HfFe5 (space group F-43m), aluminum substituting for iron (16-fold site), 1 of 20 replaced
functional: HSE06
remark: doubtful: it includes the strain energy of another functional's geometry
energy of substitution: 0.22 eV

BaSr4Ca4 (space group I4/mmm)
functional: r2SCAN+SOC
mean density of states in a window of roughly ±0.4 eV centred on E_F: 1.202 states/eV per atom

cotunnite HfO2 (space group Pnma), Mg substituting for Hf, 1 in 8
functional: r2SCAN
net spin magnetization integrated over the cell: 2 Bohr magnetons
largest atomic spin magnetic moment: 0.549 Bohr magnetons

Zr2PdPt3Si4 (space group C222)
functional: r2SCAN
mean density of states in a window of roughly ±0.4 eV centred on E_F: 0.520 states/eV per atom
excess enthalpy over a mechanical mixture of I4/mmm ZrPt2Si2 and I4/mmm ZrPd2Si2: -7.352 meV per atom

Sr2Cu3InSn4 (space group C222)
functional: r2SCAN
unit cell dimension a: 6.353 Å
lattice parameter b: 6.357 Å
c: 11.64 Å

BeZnTe2(010) slab (space group Pna21), 8.2 Å slab
functional: r2SCAN
specific surface energy: 0.32 J/m2

Mg4Sc3Ag (space group P4/mmm)
functional: HISS
calculated E_g: 0.00 eV

YAP (yttrium monoaluminate), tungsten substituting for aluminum, 1 of 8 replaced
functional: LDA
net spin magnetization integrated over the cell: 3 Bohr magnetons

NaMoF6(001) slab (space group Fm-3m), 12.5 Å slab
functional: CHGNet 0.3.0 (machine-learned potential)
specific surface energy: 0.09 J/m2

NbV6Mo2 (space group C2/m)
functional: PBEsol
wavenumber of the lowest-lying optical phonon at the Brillouin zone centre (negative if imaginary): 86.88 1/cm

InAlSb2(100) slab (space group P-4m2), 20.2 Å slab
functional: PBEsol
specific surface energy: 0.52 J/m2

Zr6Bi2As (space group P31m), Sb substituting for Bi, 1 in 6
functional: OFR2
mean density of states in a window of roughly ±0.4 eV centred on E_F: 0.832 states/eV per atom